[r2SCAN ΔSCF on r2SCAN+rVV10 geometries] amorphous HfO2 with 6.7 OH per nm², F atom (in C5HF6O2; bonded to C; one of 6 alike) of reacted hexafluoroacetylacetone (enol) (split into C5HF6O2 (on Hf) and H (on O)), coverage 0.84 per nm² (remark: not checked against measurements; one small patch, and a learned potential made the glass; other products may be lower): F 1s binding energy shift with respect to F bonded to C in Hhfac vapor, average of 6 like atoms = -1.76 eV, initial-state part of the F 1s shift (relative to F bonded to C in gaseous Hhfac, a mean over 6 such atoms) = -0.71 eV, final-state (screening) part of the F 1s shift (relative to F bonded to C in gaseous Hhfac, a mean over 6 such atoms) = -1.05 eV
[r2SCAN-D4/SMD//B3LYP-D4] the aqueous cleavage of the Si-C bond of Si(OH)3-CH2Si(OH)3 (a cluster model of SiC or SiCO) by HF2⁻, 3 further explicit waters, etchant at 1 mol/L, associative path (remark: this method missed its lab check): G_rel of the reactant complex (RC) at 25 °C, with the infinitely separated reactants set to zero = -5.6 kJ mol⁻¹, free energy of the Si–F bond-forming transition state TS1 relative to the isolated reactants at 25 °C = 44.4 kJ mol⁻¹, free energy of the adduct intermediate relative to the isolated reactants at 25 °C = 22.0 kJ mol⁻¹, Gibbs free energy of TS2 (Si–C bond cleavage with H transfer) relative to the separated reactants at 25 °C = 117.7 kJ mol⁻¹, ΔG_PC relative to isolated reactants (T = 25 °C) = -109.6 kJ mol⁻¹
[RPBE//r2SCAN+rVV10] MgF2 in its bulk form [P42/mnm], etch reaction MgF2(s) + NMe3(g) → MgF2(NMe3)(g) (remark: only r2SCAN+rVV10 has a lab check's verdict): overall reaction energy per atom removed = 2.05 eV
[r2SCAN on HSE06 geometries] wurtzite GaN [P63mc], nearest-neighbor B_Ga–P_N pair, charge +1, spin 1/2, about Cs symmetry, nucleus: Ga with 4 N at 1.93 to 2.00 Å, 4.37 Å from the atom with the most spin, mean of 2 alike (remark: this charge is never the stable one): e²qQ/h for ⁶⁹Ga = 11.2 MHz, atomic spin population (Voronoi partitioning) = 0.002 electrons
[HSE06 on r2SCAN geometries] a-In-Ga-O (cation ratio In:Ga = 3:1), O atom (bonded to 3 In and 1 Ga; 3.18 Å from the defect) at an O vacancy (charge +2; the missing O was bonded to 2 In and 1 Ga; nearest metals In at 2.3 Å, Ga at 2.3 Å, In at 2.4 Å, Ga at 3.2 Å and In at 3.4 Å) (remark: such values missed their lab check; a learned potential made the glass; includes a lasting rearrangement of the glass): C_Q(¹⁷O) = 1.91 MHz
[RPBE on r2SCAN+rVV10 geometries] orthorhombic (Pca2_1) HfO2(111) ferroelectric capacitor with Ru(0001) electrodes at zero bias, 6 cation planes thick, hcp Ru strained to fit the film, abrupt single-domain model, polarization counted from cubic fluorite, with 1/2 O removed for each outermost cation at its top interface, polarized toward the top interface (remark: not checked against measurements): normal component of the electric field within the film (negative if directed against the polarisation) = -1.0 MV/cm
[optB88-vdW//rev-vdW-DF2] reaction Mo(CH2CHCH2)Cp(CO)2* → Mo(cyclo[CCHCHCHCH])(CH2CHCH2)(CO)2* + H* on Mo(321) (remark: the same calculation in rev-vdW-DF2 missed its lab check; an adsorbate's ring lies on the surface, and has nearly left its metal): activation barrier relative to the adsorbed reactant = 1.02 eV
[HSE06] rhombohedral LaAlO3 [R-3c], N on O's site next to a vacancy of Al, in its lowest form at each charge (remark: rough, as the host's stress is far from linear; the supercell may bias an open shell's anisotropy; not checked against measurements): Fermi level above E_V at which the stable charge state changes between +2 and +1, for a hydrostatic volume change of -1.5% = 1.706 eV, Fermi level above E_V at which the stable charge state changes between +2 and +1, for a hydrostatic volume change of +1.5% = 1.773 eV, (+2/+1) charge transition level above the VBM at +2% biaxial strain in the (001) plane = 1.729 eV, (+2/+1) charge transition level above the VBM at -1% strain under uniaxial stress along [100], most favorable defect orientation = 1.667 eV, (+2/+1) charge transition level above the VBM at +1% strain under uniaxial stress along [100], most favorable defect orientation = 1.735 eV
[optB86b-vdW on r2SCAN geometries] Mo3Al [Pm-3n], vacancy-assisted Zr migration, on Mo's site, paired with a vacancy of Mo (remark: not checked against measurements): E_b(solute–vacancy), with E_b > 0 for attraction = 0.64 eV
[PW6B95-D3(BJ)//ωB97X-D3(BJ)] gas-phase oxidative addition of CH3CH2I to Rh(Me-amd)(CO), giving Rh(Me-amd)(C2H5)I(CO), Me-amd: N,N'-dimethylacetamidinate (remark: the same calculation in ωB97M-V missed its lab check on transition metals' reaction enthalpies): ΔH_r(T = 298 K) = -170.8 kJ mol⁻¹
[PBE0-D3(BJ)/SMD//B3LYP-D4] the aqueous reaction H2O + H16Ge10O2 (SMILES [OH][Ge]1([OH])[GeH]2[GeH2][GeH]3[GeH2][GeH]([GeH2]2)[GeH2][GeH]1[GeH2]3) → H18Ge10O3 (SMILES [OH][Ge]([OH])([OH])[GeH]1[GeH2][GeH]2[GeH2][GeH2][GeH2][GeH]([GeH2]2)[GeH2]1), undissociated molecules at 1 mol/L in pure water, no explicit solvent (remark: checked against only a few measurements): change in Gibbs energy on reaction at 25 °C = 28.2 kJ mol⁻¹
[HSE06] wurtzite ZnO [P63mc], nearest-neighbor N_O–H_i pair, net spin 1 μB at charge +3 and 0 μB at charge +2 (remark: one charge is never the lowest (negative U); the pair isn't bound at some charges; such values missed their lab check): PL FWHM (0 K, electron capture, initial charge +3) = 0.53 eV
[r2SCAN] CoAl [Pm-3m], in uniaxial strain normal to (100), lateral lattice held (remark: run without spin, though a magnetic state lies lower at the highest stress; past the first instability in r2SCAN): dilatation at 30% applied strain in tension = 30.0 %, dilatation at 33% applied strain in tension = 33.0 %, dilatation at 36% applied strain in tension = 36.0 %, dilatation at 39% applied strain in tension = 39.0 %, dilatation at 42% applied strain in tension = 42.0 %, dilatation at 45% applied strain in tension = 45.0 %
[transition-state theory on ωB97M-V//r2SCAN+rVV10 with a CCSD(T) cluster correction] otherwise H-covered diamond(110), reaction H(g) + CH3* → CH2* + H2(g) (abstraction by a radical) at a surface C atom, a neighbouring C bears H, 1.07 nm² cell (remark: r2SCAN+rVV10 missed its lab check on barriers): log10 r (r in s⁻¹ per free site), from the gas phase at 1 Torr and 700 °C = 3.3, log10 r (r in s⁻¹ per free site), from the gas phase at 1 Torr and 900 °C = 3.6, log10 r (r in s⁻¹ per free site), from the gas phase at 1 Torr and 1100 °C = 3.8
[RPBE] interstitial fluorine at the coincidence interface of B20-structure CoSi(001) and Ru(0001), one solute atom per 0.96 nm², matched at 5:15 surface cells, rotated by 11.6°, Ru strained by 2.5% and -1.4% (remark: not checked against measurements; an idealized interface, with no sites tried inside the Ru; the interface was relaxed in a higher electronic state): segregation energy of the most favorable segregation site, with respect to an interstitial site in bulk CoSi (negative for binding) = -2.52 eV
[r2SCAN+rVV10//rev-vdW-DF2] SiH4* dissociation into SiH3* and H* on the Si-terminated (112) surface of tetragonal WSi2 with 6.4 preadsorbed Br atoms per nm², 1.24 nm² cell (remark: the same calculation in rev-vdW-DF2 missed its lab check on clean surfaces' barriers; the layer has a lower arrangement that the search missed; the surface itself rearranges; it binds differently on the clean surface): transition-state energy relative to that on the clean surface, both referenced to the gas phase = 0.44 eV
[r2SCAN] InGaZnO4 (R3m) with Si on 4% of the Ga sites (4.9×10²⁰ cm⁻³), crystal with Ga and Zn in separate layers, periodic array of neutral dopants, at the undoped r2SCAN lattice, no spin-orbit coupling (remark: the same calculation in HSE06 missed its lab check): cc component of the optical mass tensor for undoped host bands rigidly filled to the same electron density = 0.355 m_e, in-plane (⊥ c) electron optical mass for the rigid-band host at equal carrier concentration = 0.354 m_e
[DD-r2SCAN] diamond cubic Si [Fd-3m], nearest-neighbor In_Si–Te_Si pair, in its lowest form at each charge: minimum principal component of the elastic dipole tensor, charge state +1, Fermi level at the valence band maximum (positive for expansion) = 13.4 eV, intermediate principal value of the elastic dipole tensor (positive = expansive) for charge state +1, Fermi level at the VBM = 15.5 eV, maximum eigenvalue of the elastic dipole tensor P_ij for q = +1 and E_F = E_VBM (positive = expansive) = 15.5 eV
[ωB97M-V/SMD//B3LYP-D4] first transition state encountered when aqueous F⁻ breaks the Al-O bond of AlCl2(H2O)-OAl(OH)2(H2O) (a cluster representing Al2O3), 3 further explicit waters, etchant at 1 mol/L, a path on which the metal first binds the new group; at this point: Al-F forms and H transfer: bond order (Wiberg) of the Al–O linkage to the departing fragment = 0.42, IAO atomic charge at the Al centre = 1.21 e, IAO atomic charge on the departing O atom = -0.88 e, Al-F WBO (bond being formed) = 0.13
[r2SCAN on HSE06 geometries] HfZrO4 [Pc], nearest-neighbor Ga_Hf–Y_Zr pair, polar orthorhombic phase, Hf and Zr in alternate (001) planes, charge -1, spin 1/2, about C1 symmetry, nucleus: Zr with 7 O at 2.00 to 2.30 Å, 3.15 Å from the atom with the most spin (remark: this charge is never the stable one; the isotropic part lacks core polarization; in a test radical the isotropic part was over 25% off the all-electron value): ⁹¹Zr dipolar hyperfine term T (A∥ = a_iso + 2T) = -0.16 MHz
[PBEsol on r2SCAN+rVV10 geometries] short-circuited Rh(001)/PbTiO3(001)/Rh(001) capacitor with a tetragonal P4mm film, 16 cation planes thick, ending in TiO2 below and PbO above, fcc Rh strained to fit the film, abrupt single-domain model, polarized toward the top interface (remark: the same calculation in HSE06 missed its lab check): n-type SBH (polarization away from the interface) = 0.70 eV, n-type Schottky barrier with polarisation pointing towards the interface = 0.73 eV, Φ_p (P pointing away from the interface) = 0.99 eV, p-type SBH (polarization into the interface) = 0.97 eV
[RPBE on rescaled r2SCAN geometries] ZrSi2 [Cmcm], interstitial S, most stable site, S taken from H2S with release of H2 (remark: not checked against measurements): dissolution energy neglecting zero-point vibrations = 3.54 eV, solution energy E_sol with r²SCAN ZPE = 3.45 eV
[rev-vdW-DF2//r2SCAN+rVV10] CrF3(01-12) slab at its fivefold-coordinated site, reaction Cr(CH3)2* + F* → Cr vacancy + CrF(CH3)2(g) at a top Cr atom (originally bonded to 5 F), 1.27 nm² cell (remark: not checked against measurements; a state may be metastable; includes a rearrangement of the surface; its electronic state is in doubt): energy required for desorption of the etch product = 3.86 eV
[r2SCAN + T-matrix and Boltzmann transport] β-Si3N4 [P63/m], P on Si's site, charge -3, P relaxed off the site, like an interstitial beside a vacancy, no free-carrier scattering, 1e20 defects/cm³, averaged over directions (remark: this method missed its lab check on dopants that give free carriers; the defect's scattering is probably a little low; may not be converged in the phonon mesh; this method makes the pure crystal's conductivity far too high): κ_lat at 300 K with boundary scattering (L = 20 nm) = 15.2 W m-1 K-1, κ_lat at 300 K with boundary scattering (L = 100 nm) = 27.3 W m-1 K-1, κ_lat at 300 K with boundary scattering (L = 1000 nm) = 50.2 W m-1 K-1
[r2SCAN+rVV10//rev-vdW-DF2] the reaction CH3O* → CH3* + O* on Si/Ti-terminated C54-TiSi2(131) (axes a < b < c) (remark: the same calculation in rev-vdW-DF2 missed its lab check): activation barrier relative to the adsorbed reactant = 1.44 eV
[r2SCAN] m-HfO2(010) with TiN(001) top and bottom electrodes, O atom (bonded to 1 Si at 1.61 Å and 1 Hf at 2.00 Å with an angle of 141°; bonded to the added Si; 4.1 Å into the monoclinic HfO2(010) from the electrode's outer plane) at Si on Hf's site (3.1 Å into the monoclinic HfO2(010) from the electrode's outer plane) in a stack (remark: one small model of the interface; the stack has a lower, rebuilt form; includes a wider rearrangement of the stack): Bader atomic charge Q_B(O) in the electronic ground state = -1.54 e, number of extra electrons on the core-ionised atom in bands within approximately 1 eV of the Fermi level = 0.00
[r2SCAN] zinc-blende InP [F-43m], O on P's site, charge 0, Td symmetry, atom: the defect's O, with 4 In as neighbours (remark: may depend on the cell's size and k-points): ω_E (stiffest axis, all other atoms clamped) = 242 cm-1, middle principal Einstein frequency of the atom with the rest of the lattice held fixed = 241 cm-1, lowest vibrational wavenumber from the single-atom partial Hessian (all other atoms frozen) = 240 cm-1
[HSE06] ZB GaAs, nearest-neighbor Ga_As–H_i pair, charge 0, spin 1/2, about Cs symmetry, nucleus: As with 4 Ga at 2.44 to 2.47 Å, 3.95 Å from the atom with the most spin, mean of 2 alike: atomic spin population (Voronoi partitioning) = 0.036 electrons, site-projected net spin of s character (PAW sphere) = 0.002 electrons, p-projected spin magnetization within the atom's PAW sphere = 0.020 electrons
[G0W0@ωB97X-D3(BJ)//ωB97X-D3(BJ)] gaseous RuF3(NH2), name: amidotrifluororuthenium (remark: not checked against measurements; a ground state's spin is unsure): BE of occupied level 25 (levels counted from the highest, degeneracies grouped) = 28.4 eV, BE of occupied level 26 (levels counted from the highest, degeneracies grouped) = 34.6 eV, BE of occupied level 27 (levels counted from the highest, degeneracies grouped) = 35.5 eV, BE of occupied level 28 (levels counted from the highest, degeneracies grouped) = 36.2 eV
[ωB97X-D3(BJ)] the gas-phase ligand exchange RuCl4 + Al(C2H5)3 → Ru(C2H5)Cl3 + Al(C2H5)2Cl (remark: a ground state's spin is unsure): length of the newly formed Ru–C bond in the first product = 1.98 Å, first-product Mayer bond order for the newly created Ru–C bond = 1.07, partial atomic charge (Hirshfeld) on Ru in product 1 = 0.50 e
[r2SCAN ΔSCF on HSE06 geometries] amorphous HfO2 on amorphous In3GaZn2O8, O atom (bonded to 3 Hf at 2.00 to 2.10 Å; 2.3 Å from the defect's centre; 3.2 Å into the amorphous HfO2 from the interface) at an O vacancy (charge +2; 5.5 Å into the amorphous HfO2 from the interface) in a stack (remark: atoms' shifts narrowly missed their lab check; one small model of the interface; includes a wider rearrangement of the stack; atoms move off their sites; not converged with the cell's size): E_B(O 1s, with defect) − E_B(O 1s, same atom without defect) = 0.42 eV
[rev-vdW-DF2] NH2NH on Me-amd-precovered Ru(0001) (3.1 Me-amd/nm²), 1.59 nm² cell, Me-amd: N,N'-dimethylacetamidinate (remark: this method missed its lab check on clean surfaces; the clean surface's cell may differ in width): coverage-induced change in adsorption energy from the clean surface (positive if weaker) = 0.90 eV